{"compound": "LiSr3GaAs2S2", "space_group": "P2/m, No. 10", "method": "r²SCAN", "B_0 [GPa]": 51}